With SevenNet-l3i5 (machine-learned potential), we obtain for Ti6NbMoC4 (R3m) a wavenumber of the lowest-lying optical phonon at the Brillouin zone centre (negative if imaginary) of 171.8 cm^-1. Calculations on RuIn<sub>3</sub> (#136) (+2.4% shear strain between [001] and [110]) with DFT (PBEsol) yield a wavenumber of the lowest-lying optical phonon at the Brillouin zone centre (negative if imaginary) of 47.56 cm^-1. Calculations on Ga<sub>4</sub>PN<sub>2</sub>Sb (#6) with hybrid DFT (HSE06) yield a wavenumber of the lowest-lying optical phonon at the Brillouin zone centre (negative if imaginary) of 67.79 cm^-1. Calculations on Cd<sub>2</sub>Zn<sub>3</sub>Se<sub>3</sub>TeS (#8) with PET-OMat-S (machine-learned potential) yield a wavenumber of the lowest-lying optical phonon at the Brillouin zone centre (negative if imaginary) of 37.72 cm^-1. Calculations on CaCdLaAg (#99) with DFT (PBEsol) yield a wavenumber of the lowest-lying optical phonon at the Brillouin zone centre (negative if imaginary) of 76.03 cm^-1. Calculations on Ga<sub>5</sub>AlPBi<sub>5</sub> (#156) with DFT (PBEsol) yield a wavenumber of the lowest-lying optical phonon at the Brillouin zone centre (negative if imaginary) of 20.66 cm^-1. Calculations on ZrTi2CdIn2 (I4/mmm) (on the lattice of ZrTi2ZnIn2) with PET-OMat-S (machine-learned potential) yield a wavenumber of the lowest-lying optical phonon at the Brillouin zone centre (negative if imaginary) of 78.37 cm^-1. With DFT (r2SCAN), we obtain for In<sub>3</sub>Al<sub>4</sub>P<sub>4</sub>As<sub>3</sub> (#160) (at 2 GPa) a wavenumber of the lowest-lying optical phonon at the Brillouin zone centre (negative if imaginary) of 33.91 cm^-1. Calculations on K<sub>2</sub>CdSnBi<sub>2</sub> (#156) (on the lattice of K2PbSnBi2) with hybrid DFT (HSE06) yield a wavenumber of the lowest-lying optical phonon at the Brillouin zone centre (negative if imaginary) of 16.82 cm^-1. With DFT (PBEsol), we obtain for Zn<sub>5</sub>GaSn (#123) a wavenumber of the lowest-lying optical phonon at the Brillouin zone centre (negative if imaginary) of 23.72 cm^-1. Calculations on MgAgAsO<sub>4</sub> (#63) with DFT (r2SCAN) yield a wavenumber of the lowest-lying optical phonon at the Brillouin zone centre (negative if imaginary) of 53.43 cm^-1. Calculations on ZnGa<sub>2</sub>STe<sub>2</sub>Se (#1) (+1.6% biaxial strain in the (100) plane, other dimensions held) with DFT (PBEsol) yield a wavenumber of the lowest-lying optical phonon at the Brillouin zone centre (negative if imaginary) of 63.98 cm^-1.